{"formula": "free-standing ZrO₂ slab (parent phase: monoclinic P21/c, orientation: (111), cation layers: 6)", "case": "adsorbate-free, 2 La substituted for Zr and 1 O removed per 49 Å² cell, La at the film center", "xc": "r2SCAN+rVV10", "remark": "not checked against measurements", "mean effective co-ordination number of lanthanum": 7.05, "average bond length d_avg at the La site [Å]": 2.447, "average Bader charge of La [e]": 2.15, "distance between the two closest La atoms [Å]": 3.66, "d_min(La–V_O) [Å]": 1.83, "average change in the vectors between bonded atoms far from any dopant [Å]": 0.12}